Computed values

triclinic InGa2BNP3 (P1, no. 1) was studied in vdW-DF2, where its direction-averaged hole mass m_h (harmonic mean) equals 0.400 m0 and its mixing energy relative to Ga3BNP3 and In3BNP3 in the Cm structure equals 33.68 meV atom⁻¹.

Within DFT (r2SCAN), orthorhombic AgNO3(001) (P2_12_12, no. 18) (slab thickness = 5.1 Å) is found to have an E_vac − E_CBM of 4.1 eV.